Task: estimate the B3LYP-D4/C-PCM with no outer waters result for aqueous [Sn(C3H2O4)(OH)]⁻ (distorted trigonal pyramidal, singlet, ligand bound by 2 carboxyl O; ligand, in any protonation state: malonate).
Answer: bond length from Sn to the ligand's carboxyl O 2.203 Å and bond length from Sn to hydroxide 2.088 Å